DFT results

Task: estimate the r2SCAN+rVV10 result for the (010) surface plane of Si$_{2}$Te (Cmcm, #63).
Answer: workfunction 4.13 eV

Q: What does r²SCAN give for the (210) surface plane of Fe$_{3}$Al (Pm$\bar{3}$n, #223)?
A: The workfunction is 4.35 eV.

Q: What does r²SCAN give for the (211) surface plane of pyrochlore Lu$_{2}$Ge$_{2}$O$_{7}$ (Fd$\bar{3}$m, #227)?
A: The workfunction is 5.33 eV.

Task: estimate the r2SCAN+rVV10 result for the (12$\bar{1}$) surface plane of CdSnSb$_{2}$ (P2$_{1}$/c, #14).
Answer: workfunction 4.45 eV

Q: What does r²SCAN give for the (101) surface plane of Ti$_{4}$MnInGa$_{2}$ (P4/mmm, #123)?
A: The workfunction is 4.01 eV.

Q: What does r2SCAN+rVV10 give for the (001) surface plane of C$_{16}$TeS$_{2}$ (P$\bar{1}$, #2)?
A: The workfunction is 3.75 eV.

Task: estimate the r²SCAN result for the (110) surface plane of MoFe$_{3}$Al$_{6}$Si$_{2}$ (P4/nmm, #129).
Answer: workfunction 4.47 eV

Q: What does r²SCAN give for the (103) surface plane of LuTaRu$_{4}$Sn$_{2}$ (I4$_{1}$/amd, #141)?
A: The workfunction is 3.99 eV.

Task: estimate the r²SCAN result for the (203) surface plane of Ni$_{12}$Al$_{11}$Si (P4/mmm, #123) (no spin).
Answer: workfunction 4.84 eV

Task: estimate the r²SCAN result for the (11-20) surface of MnNi3Al4 (R-3m).
Answer: workfunction 4.50 eV

Q: What does r2SCAN+rVV10 give for the (012) surface plane of InGaGeTe (Pmma, #51)?
A: The workfunction is 4.42 eV.

Q: What does r²SCAN give for the (10$\bar{1}$0) surface plane of YScVFe$_{3}$ (P6$_{3}$mc, #186)?
A: The workfunction is 3.11 eV.

Task: estimate the r2SCAN+rVV10 result for the (100) surface plane of MnS$_{2}$ (Fd$\bar{3}$m, #227).
Answer: workfunction 5.84 eV

Task: estimate the r²SCAN result for the (10-12) surface of Ti3V2N5 (P63/mmc).
Answer: workfunction 3.76 eV

Task: estimate the r²SCAN result for the (01$\bar{1}$8) surface plane of Ti$_{5}$Si$_{2}$C$_{3}$ MAX phase.
Answer: workfunction 3.44 eV

Task: estimate the r²SCAN result for the (114) surface plane of Mn$_{4}$Rh$_{2}$Cu$_{2}$N (I4/mmm, #139).
Answer: workfunction 4.67 eV